crystal & case & functional & remark & mean length of the stretching bonds [Å] \\
\hline
α-cristobalite SiO$_2$(101) with a single-silanol density of 4.9 nm⁻² & band of the O-H stretch of weakly hydrogen-bonded OH bonded to Al and Si (one mode per cell) at the reacting site after the step O-SiMe3* + AlMe2(OiPr) → O-AlMe(OiPr)* + SiMe4 (earlier: SiMe3(NMe2) binds at O-H and loses NMe2 as HNMe2), A$_{cell}$ = 1.6 nm² & rev-vdW-DF2 & the product may have lower forms & 0.987 \\